{"compound": "Zr₆Ag₃Al₂In", "space_group": "Cmmm, orthorhombic", "method": "PET-MAD-S 1.6 (machine-learned potential)", "G_Hill [GPa]": 35.94, "polycrystalline Young's modulus (Hill) [GPa]": 96.43, "highest zone-center phonon frequency of the computed cell [1/cm]": 295.9, "mixing energy relative to Zr₂AgAl and Zr₂AgIn in the P4/mmm structure [meV atom⁻¹]": 10.63, "Poisson's ratio (Hill)": 0.341, "longitudinal sound speed in the polycrystalline material [km s⁻¹]": 4.542}
{"compound": "YScIn₂N₄", "space_group": "R-3m, rhombohedral", "method": "MACE-MPA-0 (machine-learned potential)", "G_Hill [GPa]": 75.55, "polycrystalline Young's modulus (Hill) [GPa]": 191.2, "C11 [GPa]": 284.6, "C12 [GPa]": 94.79, "C13 [GPa]": 67.79, "C33 [GPa]": 209.5}
{"compound": "Ta₂AgPt₅", "space_group": "P4/mmm, tetragonal", "method": "SevenNet-0 (machine-learned potential)", "G_Hill [GPa]": 46.75, "polycrystalline Young's modulus (Hill) [GPa]": 132.0, "C11 [GPa]": 277.5, "C12 [GPa]": 238.1, "C13 [GPa]": 220.4, "C33 [GPa]": 350.9}
{"compound": "YCuAl₂", "space_group": "Cmcm, orthorhombic", "method": "SevenNet-l3i5 (machine-learned potential)", "remark": "doubtful: it relaxed to a cell whose proportions differ from the given one's by over 8%", "G_Hill [GPa]": 24.08, "polycrystalline Young's modulus (Hill) [GPa]": 66.16, "Poisson's ratio (Hill)": 0.374, "longitudinal sound speed in the polycrystalline material [km s⁻¹]": 5.066, "polycrystalline shear wave velocity [km s⁻¹]": 2.275, "elastic-constant Debye temperature TD [K]": 289.3}
{"compound": "Mg3ZnS3Te", "space_group": "Pm", "method": "SevenNet-0 (machine-learned potential)", "G_Hill [GPa]": 16.40, "polycrystalline Young's modulus (Hill) [GPa]": 44.07, "Poisson's ratio (Hill)": 0.343, "longitudinal sound speed in the polycrystalline material [km s⁻¹]": 4.748, "polycrystalline shear wave velocity [km s⁻¹]": 2.320, "elastic-constant Debye temperature TD [K]": 266.6}
{"compound": "CsAgO₂", "space_group": "Pmmm, orthorhombic", "method": "SevenNet-l3i5+D3(BJ) (machine-learned potential)", "G_Hill [GPa]": 20.78, "polycrystalline Young's modulus (Hill) [GPa]": 54.14, "Poisson's ratio (Hill)": 0.303, "longitudinal sound speed in the polycrystalline material [km s⁻¹]": 3.593, "polycrystalline shear wave velocity [km s⁻¹]": 1.911, "elastic-constant Debye temperature TD [K]": 234.6}
{"compound": "Lu₂YBiO₆", "space_group": "R3, rhombohedral", "method": "PBEsol", "G_Hill [GPa]": 58.77, "polycrystalline Young's modulus (Hill) [GPa]": 154.5, "C11 [GPa]": 250.8, "C12 [GPa]": 132.8, "C13 [GPa]": 92.77}
{"compound": "NaBaLaCl6", "space_group": "P3", "method": "MACE-MPA-0 (machine-learned potential)", "G_Hill [GPa]": 15.47, "polycrystalline Young's modulus (Hill) [GPa]": 40.12, "C11 [GPa]": 50.39, "C12 [GPa]": 22.94, "C13 [GPa]": 24.65, "C33 [GPa]": 51.09}
{"compound": "CaIn₂SnO₆", "space_group": "R3, rhombohedral", "method": "MACE-MPA-0 (machine-learned potential)", "G_Hill [GPa]": 57.75, "polycrystalline Young's modulus (Hill) [GPa]": 151.6, "C11 [GPa]": 230.9, "C12 [GPa]": 114.9, "C13 [GPa]": 85.72, "C33 [GPa]": 191.7}
{"compound": "NbMoSi", "space_group": "Fmmm, orthorhombic", "method": "PET-OMAD-S (machine-learned potential)", "G_Hill [GPa]": 96.22, "polycrystalline Young's modulus (Hill) [GPa]": 248.0, "Poisson's ratio (Hill)": 0.289, "longitudinal sound speed in the polycrystalline material [km s⁻¹]": 6.369, "polycrystalline shear wave velocity [km s⁻¹]": 3.471, "elastic-constant Debye temperature TD [K]": 467.0}
{"compound": "Pt₃Cd₂Cu", "space_group": "P-3m1, trigonal", "method": "MACE-MPA-0 (machine-learned potential)", "G_Hill [GPa]": 44.93, "polycrystalline Young's modulus (Hill) [GPa]": 123.3, "C11 [GPa]": 224.0, "C12 [GPa]": 111.4, "C13 [GPa]": 132.3, "C33 [GPa]": 247.5}
{"compound": "RuAl₅", "space_group": "P-62m, hexagonal", "method": "MACE-MPA-0 (machine-learned potential)", "G_Hill [GPa]": 57.43, "polycrystalline Young's modulus (Hill) [GPa]": 150.3, "C11 [GPa]": 238.4, "C12 [GPa]": 91.18, "C13 [GPa]": 84.15, "C33 [GPa]": 191.5}